DFT results

We ran DD-PBE0 on HSE06 geometries on the (Mg_Al + Mg_Al) complex in theta-aluminium oxide (charge 0, spin 1, on the Al site with 6 O at a mean 1.93 Å and the Al site with 6 O at a mean 1.93 Å, about Ci symmetry, nucleus: Al with 6 O at 1.87 to 1.96 Å, 1.96 Å from the atom with the most spin, mean of 2 alike) and found that its ²⁷Al nuclear quadrupole coupling constant (NQCC) is 5.38 MHz and its Voronoi atomic spin population ρ is -0.006 electrons.
When the (C_N + O_N) complex in wurtzite aluminium nitride (charge +1, spin 1/2, about C1 symmetry, nucleus: Al with 3 N at 1.87 to 1.91 Å and 1 C at 1.95 Å, 1.95 Å from the atom with the most spin) is calculated with hybrid DFT (HSE06), the ²⁷Al nuclear quadrupole coupling constant (NQCC) is 3.65 MHz, the EFG asymmetry parameter η is 0.48, the Voronoi atomic spin population ρ is 0.028 electrons, the p-projected spin magnetization within the atom's PAW sphere is 0.012 electrons and the Nd↑ − Nd↓ in the atom's PAW sphere is 0.008 electrons.